Task: estimate the r2SCAN result for wurtzite-derived Zn$_{3}$WN$_{4}$.
Answer: electrons' distance to the next band at their edge 0.29 eV, holes' least distance to the next band, among the states near their edge 0.42 eV, hole mass in the lightest direction 1.29 mₑ, hole mass in the heaviest direction 1.76 mₑ, distance from the holes' edge to the other spin's 0.00 eV and holes' distance to the next band at their edge 0.52 eV

Task: estimate the r²SCAN+rVV10 result for triclinic vanadium selenide (VSe$_{5}$) (P$\bar{1}$, no. 2).
Answer: formation energy -0.39 eV/atom